Formula; Space group; System; Theory; Result
(100)-oriented tetragonal Gd2Cu2Cd surface; P4/mbm; outermost layer Gd, subsurface Cu; DFT-r2SCAN; outward shift δz of outer Gd atoms with respect to mid-slab -0.12 Å
(101)-oriented tetragonal ordered Ba2.5Sr0.5Mg2 surface; P4/mmm; outermost layer Mg, subsurface Ba and Mg; DFT-r2SCAN; outward shift δz of outer Mg atoms with respect to mid-slab -0.27 Å
NiPdTe; Pnma; (100) surface, ending in Te over Ni; DFT-r2SCAN; outward shift δz of outer Te atoms with respect to mid-slab 0.02 Å
(102)-oriented tetragonal Ba4Zr3O10 surface; I4/mmm; outermost layer ZrO2, subsurface BaO, BaO, ZrO2 and BaO; DFT-r2SCAN; outward shift δz of outer Zr atoms with respect to mid-slab -0.15 Å
(010)-oriented monoclinic double perovskite Sr2ScNbO6 surface; -; outermost layer 2 O, subsurface Sr2ScNbO2; DFT-r2SCAN; outward shift δz of outer O atoms with respect to mid-slab -0.31 Å
(113)-oriented monoclinic In2SnBi2 surface; C2/m; outermost layer In (out of InBi), subsurface Bi (out of InBi) and In; r2SCAN+rVV10; outward shift δz of outer In atoms with respect to mid-slab -0.56 Å
(011)-oriented monoclinic Sr2P2S6 surface; P21/c; outermost layer SrS, subsurface 2 S; DFT-r2SCAN; "outward shift δz of outer S atoms with respect to mid-slab 0.01 Å; outward shift δz of outer Sr atoms with respect to mid-slab -0.53 Å"
(001)-oriented orthorhombic Eu2PdH4 surface; Pnma; outermost layer EuPdH, subsurface H; DFT-r2SCAN; "outward shift δz of outer H atoms with respect to mid-slab -0.09 Å; outward shift δz of outer Eu atoms with respect to mid-slab -0.19 Å; outward shift δz of outer Pd atoms with respect to mid-slab -0.28 Å"